Calculated properties

| formula | symmetry | case | theory | remark | result |
|---|---|---|---|---|---|
| InF3(01-12) | - | ligand transfer F* + GeCl4 → Cl* + GeFCl3, which hands Cl to a top In atom (originally bonded to 6 F), 1.17 nm² cell | HSE06-D3(BJ)//r²SCAN+rVV10 | r2SCAN+rVV10 missed its lab check on barriers | energy barrier from the adsorbed state 0.18 eV; energy of the transition state relative to the isolated reactants -0.25 eV; ETS − E_products(ads) 0.35 eV; largest cumulative energy rise from any state to a later one on the reaction and desorption pathway 0.33 eV |
| inward migration of hydrogen at the Al/Sc-terminated (111) surface of Al₃Sc | - | 1.1 H atoms per nm², from the lowest-energy adsorption site to the lowest-energy subsurface site at depth ≤ 2.15 Å, without tunneling | RPBE + harmonic transition-state theory on rescaled rev-vdW-DF2 geometries and vibrations | not checked against measurements | log10 of the rate coefficient in 1/s at 200 °C 6.0; log10 of the rate coefficient in 1/s at 300 °C 7.3; log10 of the rate coefficient in 1/s at 400 °C 8.2 |
| gaseous SnMe2(iPr) | - | name: isopropyldimethyltin | binary-encounter-Bethe (BEB) theory on Hartree-Fock orbitals with an ωB97M-V threshold | not checked against measurements | σ_ion (total, electron impact, 50 eV) 17.9 Å²; σ_ion (total, electron impact, 70 eV) 18.5 Å²; σ_ion (total, electron impact, 100 eV) 17.7 Å²; σ_ion (total, electron impact, 200 eV) 13.6 Å²; σ_ion (total, electron impact, 500 eV) 7.77 Å²; σ_ion (total, electron impact, 1000 eV) 4.66 Å² |
| Al₃Ni | Pnma | 0.2 atomic percent excess aluminum | PBEsol + dilute-defect thermodynamics | the same calculation in r2SCAN missed its lab check on diffusion in compounds | total effective barrier to diffusion via V_Al in the a direction at 300 °C, formation and migration included 2.50 eV; effective activation energy for Al interstitial-mediated diffusion along the a axis at 300 °C (formation + migration) 2.38 eV; effective activation energy for Ni interstitial-mediated diffusion along the a axis at 300 °C (formation + migration) 3.56 eV |